Simulation summary

Task: estimate the r2SCAN+rVV10 result for Sr3Al2Sb4 (C2/c, No. 15).
Answer: 44 component of the elastic stiffness tensor in Voigt notation 19.7 GPa, 55 component of the elastic stiffness tensor in Voigt notation 20.0 GPa, 66 component of the elastic stiffness tensor in Voigt notation 24.2 GPa, 15 component of the elastic stiffness tensor in Voigt notation -0.6 GPa, 25 component of the elastic stiffness tensor in Voigt notation 2.9 GPa and 35 component of the elastic stiffness tensor in Voigt notation -8.0 GPa

Task: estimate the r2SCAN meta-GGA result for TaPt14Cu (P4/mmm, No. 123).
Answer: cell volume per atom 15.2 Å³/atom